Formula, System, Method, Remark, Result
amorphous SiO2 with 4.1 OH per 100 Å² of surface, "reaction O-H* + Hf(NMe2)4 → O-Hf(NMe2)3* + HNMe2 (Hf(NMe2)4 = tetrakis(dimethylamido)hafnium) at a full inhibitor layer of trimethoxy(phenyl)silane (bound by SiPh(OMe)3 + H* → SiC8H11O2* + CH4O; 2.1 per nm²), less one molecule per cell,, cell footprint 1.45 nm²", r2SCAN+rVV10, an unconfirmed saddle; one patch of a glass that a learned potential made; the reference layer relaxed to a lower form; the slab has a lower form, Bader net atomic charge of the reacting O at the saddle point -1.50 e; Bader net atomic charge of the reacting H at the saddle point 0.64 e; Bader net atomic charge of the reacting Hf at the saddle point 2.42 e; Bader net atomic charge of the reacting N at the saddle point -1.25 e
amorphous Al2O3 with 7.2 OH per 100 Å² of surface, "reaction O-H* + MoO2Cl2 → O-MoO2Cl* + HCl at a full inhibitor layer of HCOOH (bound by HCOOH + OH* → CHO2* + H2O; 4.5 per nm²), cell footprint 1.11 nm²", r2SCAN+rVV10, an unconfirmed saddle; one patch of a glass that a learned potential made; the slab has a lower form, Bader net atomic charge of the reacting O at the saddle point -1.37 e; Bader net atomic charge of the reacting H at the saddle point 0.44 e; Bader net atomic charge of the reacting Mo at the saddle point 2.62 e; Bader net atomic charge of the reacting Cl at the saddle point -0.47 e